First-principles data

Calculations on a neutral vacant Sc site (Va_Sc) (site 3 of 3) in BiSc5Se4 in Immm, No. 71 (30-atom cell) with HSE06 yield a DOS within ~0.4 eV of EF of 0.421 states/eV per atom.

With HSE06, we obtain for a neutral Ba vacancy (next to 5 Ag and 2 Ga) in Ba4Ag3Ga in Pmm2 (32-atom cell) a DOS within ~0.4 eV of EF of 0.661 states/eV per atom.

Calculations on a neutral Bi-on-Ge antisite in Y6Ge2BiTe3 in C2/m (36-atom cell) with PBEsol (remark: doubtful: it relaxed to a cell whose proportions differ from the given one's by over 8%) yield a DOS within ~0.4 eV of EF of 0.271 states/eV per atom.

With r2SCAN, we obtain for Si substituting for B in Ba2AgB2O6 in C2/m (1 in 6) (remark: doubtful: the average over energy may be far from the value at the Fermi level itself, and can even change the other way) a DOS within ~0.4 eV of EF of 0.116 states/eV per atom.

Calculations on CdPPd5 in P4/mmm, No. 123 with HSE06 yield a DOS within ~0.4 eV of EF of 0.261 states/eV per atom.

Calculations on Rh at the Ru position (Rh_Ru) in Co3MoRu3W in P-6m2, No. 187 (1 in 9) with HSE06 yield a DOS within ~0.4 eV of EF of 0.403 states/eV per atom.

Calculations on Au6BiSn2 in C2/c, No. 15 with r2SCAN yield a DOS within ~0.4 eV of EF of 0.361 states/eV per atom.

With LDA, we obtain for ZrNbW4 in F-43m a DOS within ~0.4 eV of EF of 0.641 states/eV per atom.